Computed values

[DFT (r2SCAN)] c-silicon, complex of C in an interstitial position and N on a lattice site (C(i)–N(Si)), charge -1, C1 symmetry, atom: the defect's N, with 3 Si as neighbours: single-atom spring constant k_max along the stiffest direction with all other atoms clamped = 29.4 eV/Å², on-site force constant along the intermediate principal axis (all other atoms fixed) = 21.8 eV/Å², self-force constant along the softest principal axis with the rest of the lattice frozen = 4.45 eV/Å²
[DFT (r2SCAN)] β-silicon nitride, complex of substitutional P on the Si site and substitutional P on the Si site (P(Si)–P(Si)), charge -2, C1 symmetry, atom: the defect's P, with 4 N as neighbours (remark: further local modes may be missing): single-atom spring constant k_max along the stiffest direction with all other atoms clamped = 65.8 eV/Å², on-site force constant along the intermediate principal axis (all other atoms fixed) = 38.7 eV/Å², self-force constant along the softest principal axis with the rest of the lattice frozen = 36.0 eV/Å²
[DFT (r2SCAN)] 4H-silicon carbide (space group P6_3mc), complex of O in an interstitial position and the C self-interstitial (O(i)–C(i)), 4H polytype, charge +2, Cs symmetry, atom: the defect's C, with 2 C and 1 Si as neighbours (remark: further local modes may be missing): single-atom spring constant k_max along the stiffest direction with all other atoms clamped = 73.7 eV/Å², on-site force constant along the intermediate principal axis (all other atoms fixed) = 35.6 eV/Å², self-force constant along the softest principal axis with the rest of the lattice frozen = 14.5 eV/Å²
[DFT (r2SCAN)] monoclinic hafnium oxide (space group P2_1/c), complex of H in an interstitial position and substitutional Sc on the Hf site (H(i)–Sc(Hf)), charge 0, C1 symmetry, atom: the defect's H, with 1 O and 1 Sc as neighbours: single-atom spring constant k_max along the stiffest direction with all other atoms clamped = 39.2 eV/Å², on-site force constant along the intermediate principal axis (all other atoms fixed) = 3.21 eV/Å², self-force constant along the softest principal axis with the rest of the lattice frozen = 2.52 eV/Å², harmonic ZPE(H) − ZPE(D) = 89 meV
[DFT (r2SCAN)] alpha-Al2O3 (space group R-3c), F on O's site next to interstitial H, charge 0, C1 symmetry, atom: the defect's F, with 3 Al and 1 H as neighbours: single-atom spring constant k_max along the stiffest direction with all other atoms clamped = 17.8 eV/Å², on-site force constant along the intermediate principal axis (all other atoms fixed) = 13.6 eV/Å², self-force constant along the softest principal axis with the rest of the lattice frozen = 7.63 eV/Å²
[DFT (r2SCAN)] α-quartz silica, complex of H in an interstitial position and a vacant Si site (H(i)–Va(Si)), charge +1, C1 symmetry, atom: the defect's H, with 1 O as neighbours (remark: further local modes may be missing; may depend on the cell's size and k-points): single-atom spring constant k_max along the stiffest direction with all other atoms clamped = 50.6 eV/Å², on-site force constant along the intermediate principal axis (all other atoms fixed) = 1.98 eV/Å², self-force constant along the softest principal axis with the rest of the lattice frozen = 0.45 eV/Å², harmonic ZPE(H) − ZPE(D) = 84 meV